monoclinic LaO₈ScTa₂ (No. 5) ((100) in-plane biaxial strain of -3%) was studied in DFT-PBEsol, where its ε$_{s}$ equals 28.2. Within DFT-PBEsol, NbIrSn (F$\bar{4}$3m) (ε$_{biax}$ = -0.8% in the (001) plane) is found to have a V/N of 19.4 Å³/atom. Within MS-B86bl, MgZr2Cu (P4mm) is found to have a V/N of 20.1 Å³/atom. Sc$_{2}$CuAgSn$_{2}$S$_{6}$ (Cm) was studied in r2SCAN+rVV10, where its ΔH$_{f}$ equals -1.17 eV atom⁻¹. PbSnSe$_{2}$ (P4/mmm) (ε$_{biax}$ = -1.6% in the (001) plane) was studied in DFT (LDA), where its V/N equals 25.8 Å³/atom. CaPd$_{2}$Sn (R$\bar{3}$m) (uniaxial strain ∥ [1$\bar{1}$00]: +4.5%) was studied in DFT-PBEsol, where its wavenumber of the lowest-lying optical phonon at the Brillouin zone centre (negative if imaginary) equals 69.84 cm⁻¹. Within hybrid DFT (HSE06), WTi (P4$_{2}$/mmc) is found to have a V/N of 16.2 Å³/atom. Y2Pd2Ge (Immm) was studied in hybrid DFT (HSE06), where its N(E) within ~0.2 eV of E$_{F}$ equals 0.410 states/eV per atom.